| Compound | Space group | System | Method | γ_(001) for the most stable termination [J/m²] |
|---|---|---|---|---|
| tetragonal K₂MgSb | #129 | face: (0 0 1) | DFT (r2SCAN) | 0.10 |